First-principles data

Crystal & Space group & Case & Method & Remark & Formation energy [eV] \\
\hline
tetragonal intermetallic La4Rh & I41/amd & neutral V(Rh), 30-atom cell, Rh-rich & rev-vdW-DF2 & doubtful: it includes the strain energy of another functional's geometry & 2.01 \\
BaGa2Ge2 & Cmcm & neutral Ge interstitial, 30-atom cell, from the pure elements & MACE-MPA-0 (machine-learned potential) & - & 1.27 \\